How well do first-principles methods describe TaTe2 (R-3m)?

Density: calculated: PBE+D3(BJ) 9.336 g/cm³; r2SCAN+rVV10 8.75 g/cm³ | lab: 9.4 g/cm³ (rhombohedral)